| Formula | Space group | System | measured | Functional | Remark | Result |
|---|---|---|---|---|---|---|
| Ti2GaC MAX phase | P63/mmc | (10-10) surface, slab: large | - | DFT (r2SCAN) | - | H adsorption energy (r2SCAN) -0.721 eV |
| BaMoO<sub>6</sub>Si | No. 70 | - | - | DFT (r2SCAN) | - | self-trapped electron level depth 1.97 eV; stabilization energy due to electron self-trapping 0.86 eV; self-trapping energy of a metal- or metalloid-centered electron polaron 0.86 eV |
| V3CAs | Cmcm | (130) surface, sites: 1 | - | RPA, on RPBE's structures | - | RPA adsorption energy of H -0.69 eV |
| AgCuSe<sub>4</sub>SnZn | No. 82 | - | - | a search for surface states (r2SCAN+rVV10) | a learned potential puts a cut that couldn't be used 0.18 J/m² lower | calculated extension of empty surface states into the gap from the conduction band edge 0.00 eV; calculated in-gap extent of occupied surface states above the bulk VBM 0.00 eV; calculated energy range of the band gap covered by surface states 0.00 eV |
| AlBCaO<sub>4</sub> (010) | No. 37 | - | - | DFT (r2SCAN) | - | ionization potential (IP) 6.52 eV |
| SbTe<sub>2</sub>Ti<sub>2</sub> | No. 166 | - | - | r2SCAN+D4 | - | exfoliation energy 19.94 meV Å⁻² |
| Zn16Si8O31Te | P1 | - | - | r2SCANh | - | average volume per atom 11.7 Å³/atom |
| Cu2In2Te3S | C2 | - | - | the study of doping limits (r2SCAN+rVV10, against HSE06's band edges) | - | n-type pinning energy below the CBM 0.20 eV; p-type Fermi-level pinning energy above the valence-band maximum -0.29 eV |
| Ga<sub>2</sub>N<sub>3</sub>Ti<sub>5</sub> | No. 166 | Ga self-interstitial (Ga<sub>i</sub>) | - | DFT (r2SCAN) | - | binding energy of a single interstitial Ga atom -1.52 eV; effective volume of one added gallium atom 11.9 Å^3; net cell magnetic moment change ΔM for one added Ga atom 0.00 μ_B |
| InSbTe<sub>4</sub> | No. 12 | - | - | r2SCAN+rVV10 | - | average volume per atom 31.1 Å³/atom |
| Mg<sub>3</sub>S<sub>2</sub>Se | No. 164 | - | - | DFT (r2SCAN) | - | enthalpy of formation -1.60 eV atom⁻¹ |
| BaRh | No. 164 | - | - | DFT (r2SCAN) | - | maximum local moment m<sub>max</sub> 0.43 μ_B; saturation magnetization 0.11 T; magnitude of the spin polarisation P at the Fermi energy 65 %; energy of the lowest non-ferromagnetic order relative to the ferromagnetic state 15 meV per magnetic atom |
| Al<sub>3</sub>Hf<sub>2</sub>Ni (12-32) | No. 166 | no spin | - | DFT (r2SCAN) | - | vacuum work function 4.00 eV |
| HfNb2Mo | Fm-3m | (210) surface | - | DFT (r2SCAN) | - | vacuum work function 3.85 eV |
| monoclinic RbTaO3 | C2/m | - | - | DD-r2SCANH with spin-orbit coupling | - | E<sub>g</sub>^dir − E<sub>g</sub> (DD-r2SCANH) 0.10 eV |
| AlAsGaP | No. 160 | - | - | hybrid DFT (HSE06) | - | magnetic moment per atom 0.00 Bohr magnetons per atom |
| Al<sub>5</sub>As<sub>3</sub>Se<sub>3</sub> | No. 8 | - | - | hybrid DFT (HSE06) | - | calculated VBM–CBM gap 2.16 eV |
| Ba<sub>9</sub>Ge<sub>4</sub>O | No. 87 | - | - | r2SCAN+rVV10 | - | shear modulus 16 GPa; Young's modulus of elasticity 41 GPa |
| alluaudite Fe<sub>2</sub>MnNaO<sub>12</sub>P<sub>3</sub> | - | - | - | r2SCAN+U | - | maximum local moment m<sub>max</sub> 4.28 μ_B; saturation magnetization 0.00 T; energy of the lowest non-ferromagnetic order relative to the ferromagnetic state -19 meV per magnetic atom |
| L10 NiPt | P4/mmm | (101) surface | - | DFT (r2SCAN) | - | γ<sub>surf</sub> 1.77 J m⁻² |
| La2Pd4Al3 | Cmce | (041) surface | - | DFT (r2SCAN) | - | γ<sub>surf</sub> 1.17 J m⁻² |
| CrVO4-type InO<sub>4</sub>P | - | - | density = 4.9 g/cm³ (orthorhombic, 298 K) | r2SCAN+rVV10 | - | density 4.85 g/cm3; energy relative to competing phases -69 meV atom⁻¹; E<sub>coh</sub> 5.23 eV atom⁻¹ |
| SrIrO4 | C2/c | - | - | DFT (r2SCAN) | - | magnetic moment per atom 0.00 Bohr magnetons per atom |
| Cu<sub>7</sub>La<sub>8</sub>NbO<sub>24</sub> | No. 221 | - | - | r2SCAN+U | - | maximum local moment m<sub>max</sub> 0.85 μ_B; saturation magnetization 0.03 T; magnitude of the spin polarisation P at the Fermi energy 3 % |